First-principles data

SiClF* → SiF* + Cl* on the Si-terminated CoSi₂(111) surface by harmonic transition-state theory on RPBE//rev-vdW-DF2 → log10 of the forward rate coefficient in s⁻¹ at 200 °C 3.3, log10 of the forward rate coefficient in s⁻¹ at 300 °C 4.9, log10 of the forward rate coefficient in s⁻¹ at 400 °C 6.1, base-10 logarithm of the per-site reverse rate constant in s⁻¹ at 300 °C and unit coverages 5.7
amorphous InGaZnO₄ film surface with an areal OH density of 6.9/nm², tricarbonyl(trimethylenemethane)ruthenium adsorbed on a full inhibitor layer of butanethiol (bound by BuSH + OH* → C4H9S* + H2O; 5.2 per nm²), in-plane cell area 1.16 nm² by r²SCAN+rVV10 (remark: one patch of a glass that a learned potential made; the slab has a lower form) → minimum interatomic distance between O of the adsorbed molecule and H of the inhibitor layer 2.44 Å, Δz of the precursor's Ru from the undisturbed layer's top heavy atom, positive above it 0.5 Å, net Bader charge of the adsorbed molecule -0.01 e
gaseous InMe3(OMe2), name: (dimethyl ether)trimethylindium by binary-encounter-Bethe (BEB) theory on Hartree-Fock orbitals with an ωB97M-V threshold (remark: not checked against measurements) → 10 eV total electron ionisation (EI) cross-section 0.568 Å², 12 eV total electron ionisation (EI) cross-section 1.34 Å², 15 eV total electron ionisation (EI) cross-section 3.02 Å², 20 eV total electron ionisation (EI) cross-section 7.35 Å², 30 eV total electron ionisation (EI) cross-section 13.7 Å², 50 eV total electron ionisation (EI) cross-section 19.3 Å²
hexagonal La₂O₃, Mn_La, N↑ − N↓ equivalent to 3 μB at q = +1 and 4 μB at q = 0, higher-lying local minimum at q = 0 by r²SCAN + one-dimensional multiphonon theory with HSE06 coupling (remark: one charge is never the lowest (negative U); the host also self-traps holes; from an extrapolated curve; such values missed their lab check badly, and real capture can be far faster) → direct multiphonon-emission cross section for valence-band hole capture at 300 K, q = 0 1.3e-15 cm²
gas-phase abstraction pathway from MoI₄ + H to MoI₃ + HI by ωB97M-V//ωB97X-D3(BJ) (remark: this method missed its lab check on transition metals' reaction enthalpies) → enthalpy of reaction at 298 K -97.2 kJ mol⁻¹, ΔG of reaction at 100 °C and 1 bar -119.2 kJ mol⁻¹, ΔG of reaction at 200 °C and 1 bar -125.4 kJ mol⁻¹, ΔG of reaction at 300 °C and 1 bar -131.5 kJ mol⁻¹, ΔG of reaction at 400 °C and 1 bar -137.4 kJ mol⁻¹
tetragonal Mo₅Si₃, at the r2SCAN equilibrium geometry by PBEsol + Boltzmann transport with a constant mean free path (remark: not checked against measurements) → orbital MR (B ⊥ I, Bλ = 100 T nm, three-axis average) 2.4 %, orbital MR (B ⊥ I, Bλ = 1000 T nm, three-axis average) 59 %, relative resistivity change from orbital motion in a longitudinal magnetic field, averaged over three axes at Bℓ = 100 T nm 1.1 %, relative resistivity change from orbital motion in a longitudinal magnetic field, averaged over three axes at Bℓ = 1000 T nm 17 %
gaseous GaBr3(PMe3), name: tribromo(trimethylphosphine)gallium by ωB97M-V//ωB97X-D3(BJ) → change in cation energy upon geometry optimization from the neutral structure -0.56 eV
gas-phase reaction Hf(CH3O)(MeCp)2(CH3) + HOSiH2OSiH2OH → Hf(OSiH2OSiH2OH)(MeCp)2(CH3) + CH3OH, second reactant: a molecular model of a pair of neighbouring silanols; surface modeled: silica by transition-state theory with Eckart tunneling on PW6B95-D3(BJ)//ωB97X-D3(BJ) (remark: not checked against measurements; a proton relay through the neighboring OH wasn't searched, and can be far lower; overstated, as the saddle lies below the reactants) → log10 of the high-pressure-limit rate constant (cm³ molecule⁻¹ s⁻¹) at 100 °C -15.3, log10 of the high-pressure-limit rate constant (cm³ molecule⁻¹ s⁻¹) at 200 °C -15.9, log10 of the high-pressure-limit rate constant (cm³ molecule⁻¹ s⁻¹) at 300 °C -16.3, log10 of the high-pressure-limit rate constant (cm³ molecule⁻¹ s⁻¹) at 400 °C -16.6
the reaction SiHF* → SiH* + F* on Si-terminated C49-TiSi2(021) (axes a < c < b) by harmonic transition-state theory on rev-vdW-DF2 (remark: this method missed its lab check on barriers) → log10 of the forward rate coefficient in s⁻¹ at 200 °C 6.8, log10 of the forward rate coefficient in s⁻¹ at 300 °C 7.9, log10 of the forward rate coefficient in s⁻¹ at 400 °C 8.6, base-10 logarithm of the per-site reverse rate constant in s⁻¹ at 300 °C and unit coverages 5.5
W(110) (clean surface), reaction Hf(MeCp)2Me(OMe) → C14H19HfO* + H* (by C-H scission; Hf(MeCp)2Me(OMe) = methoxo(methyl)bis(methylcyclopentadienyl)hafnium) at a full inhibitor layer of acetic acid (bound by AcOH → C2H3O2* + ½ H2; 7.4 per nm²), in-plane cell area 1.48 nm² by rev-vdW-DF2//r²SCAN+rVV10 (remark: not checked against measurements; from a constrained structure, not a true saddle; the inhibitors move aside, over an unknown barrier) → transition-state energy relative to the separated reactants 4.49 eV, TS energy on the inhibited surface relative to that on the uninhibited surface, each at its best site 6.88 eV
polar Pca2_1 Hf₀.₅Zr₀.₅O₂(111) slab between the (0001) faces of two ruthenium electrodes shorted together, 6 cation planes thick, ordered alloy, hcp Ru strained to fit the film, abrupt single-domain model, polarization counted from cubic fluorite, with W in place of all the outermost cations and 1 O added for each outermost cation at its top interface, polarized away from the top interface by PBEsol on r²SCAN+rVV10 geometries (remark: not checked against measurements; the film became distorted at an interface) → through-thickness electric field in the film (positive along P, negative against it) 1.4 MV/cm
SmScO₃ (perovskite), Pnma symmetry, zero-stress reference cell, pseudo-cubic basis c ≥ b ≥ a, single domain, fixed-cell response at 0 K by PBEsol → static dielectric tensor component εaa 26.3, εb(0) 24.6, static dielectric tensor component εcc 24.6
free pair of neutral vanadium and rhenium atoms, lowest electronic state found, relative to the separated-atom limit by scalar-relativistic CCSD(T) (remark: not checked against measurements; lacks spin-orbit coupling, which matters here) → pair potential V(r) at r = 1 Å 122.3 eV, pair potential V(r) at r = 1.1 Å 70.11 eV, pair potential V(r) at r = 1.2 Å 38.71 eV, pair potential V(r) at r = 1.3 Å 19.77 eV, pair potential V(r) at r = 1.4 Å 8.611 eV, pair potential V(r) at r = 1.5 Å 2.323 eV
initially bare anatase TiO2(101), after replacing 1.7 O per nm² by 2 Cl each, 1.16 nm² cell by RPBE//r²SCAN+rVV10 → shift of the vacuum level from the unmodified surface, relative to the potential deep in the slab 0.83 eV
Si(100)-(2×1) with one Si–NH₂ and one Si–H on every dimer (same-side NH₂ ordering along the row), reaction N-H* + Si2Cl6 → N-Si(SiCl3)Cl2* + HCl (first ligand exchange; SiCl3 = trichlorosilyl), A_cell = 1.18 nm² by RPBE//r²SCAN+rVV10 (remark: r2SCAN+rVV10 missed its lab check on barriers) → Ea (from the adsorbed state) 0.31 eV, transition-state energy relative to the separated reactants 1.36 eV, reverse barrier height measured from the adsorbed product state 0.66 eV, overall activation energy (maximum energy increase from any state to any later state, including desorption) 1.36 eV
gaseous TaCl(OH)⁺, triplet, cation of: chloro(hydroxo)tantalum by ωB97M-V//ωB97X-D3(BJ) (remark: the singlet is spin-contaminated, so the true gap is probably about twice this) → E(singlet) − E(triplet) 0.10 eV
C in place of one Ni atom in the top plane of the ferromagnetic Ni(111) surface, carbon relaxes away from the ideal site by rev-vdW-DF2 (remark: this method missed its lab check on pure metals) → reaction energy for replacing one Ni with C, consuming CH₄(g) and forming 2 H₂(g) and ferromagnetic Ni(s) 2.40 eV, segregation energy relative to the equivalent site 4.0 Å below the surface (negative if this site is favored) -0.72 eV
a free-standing (100) film of 6 cation layers cut from polar orthorhombic (Pca21) HfO2, polar axis c, with 1 × (3 O replaced by 2 N) on each face per 25 Å² cell by r²SCAN+rVV10 (remark: not checked against measurements) → surface energy (mean of both faces, relative to the crystal and free NH3 and H2O at 0 K) 6.0 J m-2, ΔE vs. bulk m-phase (P21/c) and free NH₃ and H₂O at 0 K 1616.8 meV per cation, bulk energy difference ΔE, parent phase minus monoclinic (P21/c) phase 44.8 meV per cation, oxygen-to-nitrogen exchange reaction energy of the bare film with NH₃, evolving H₂O, per 3 O replaced by 2 N (negative when favoured) 6.300 eV, absolute vacuum-level difference between the two surfaces 0.01 eV, ΔIP vs. bare film (bulk VBM reference, mean of both surfaces) -0.18 eV
wurtzite GaN with 33.3% Dy on the cation sublattice, fully relaxed Ga₃₂Dy₁₆N₄₈ supercell, one special quasi-random structure by PBEsol (remark: not checked against measurements) → square of the thickness-mode electromechanical coupling factor kt 9.7 %
C-doped Σ9 (114)[11̄0] symmetric tilt grain boundary of fcc Ir, area per solute atom of 1.25 nm² by RPBE (remark: the same calculation in r2SCAN missed its lab check) → ΔE_seg for the lowest-energy segregation site, bulk Ir interstitial reference (negative = attractive) -1.55 eV
SiC (space group P6₃mc, no. 186), 4H structure, (101̄1)[1̄21̄0] shear strain applied, other strain components free to relax by r2SCAN → interatomic distance of the most elongated Si-C neighbor pair at 0% applied shear strain 1.883 Å, interatomic distance of the most elongated Si-C neighbor pair at 1.4% applied shear strain 1.888 Å, interatomic distance of the most elongated Si-C neighbor pair at 3.5% applied shear strain 1.898 Å, interatomic distance of the most elongated Si-C neighbor pair at 7% applied shear strain 1.913 Å, interatomic distance of the most elongated Si-C neighbor pair at 10.5% applied shear strain 1.930 Å, interatomic distance of the most elongated Si-C neighbor pair at 14% applied shear strain 1.948 Å
gas-phase reaction Si3H8 → SiH3SiSiH3 + H2 by optB88-vdW//PBE0-D3(BJ) (remark: not checked against measurements) → reaction enthalpy at 298 K 214.3 kJ mol⁻¹
a-In–Ga–Zn–O with cation ratio In:Ga:Zn = 2:1:2, O atom (bonded to 1 In, 1 Ga and 1 Zn at 1.91 to 2.07 Å), pristine, quenched model 1 by r2SCAN (remark: such values missed their lab check; a learned potential made the glass) → ¹⁷O quadrupole coupling constant (C_Q) 5.48 MHz, EFG tensor asymmetry 0.27
electron-attachment-induced cleavage of vapor-phase SeO₂F₂ into neutral SeOF₂ and the atomic oxygen anion by r²SCAN-D4//ωB97X-D3(BJ) (remark: not checked against measurements) → reaction threshold energy from thermochemistry at 0 K 0.76 eV